one F atom on free-standing pristine monolayer 1H-MoS2 was studied in RPBE-D3(0) on r2SCAN+rVV10 geometries (remark: r2SCAN+rVV10 missed the one such barrier measured; bonds of the sheet break open; the atom probably desorbs more easily than it passes; partly strain, at r2SCAN+rVV10's lattice constant), where its permeation barrier across the sheet relative to the landing site equals 3.52 eV. Within HSE06+rVV10 on r2SCAN+rVV10 geometries, one Ta atom on free-standing monolayer 1H-MoSe2 with two neighbouring empty Se columns (remark: not checked against measurements; a trap on the path costs more to leave; leaving the opening costs more) is found to have a through-sheet diffusion barrier from where the atom lands of 0.37 eV.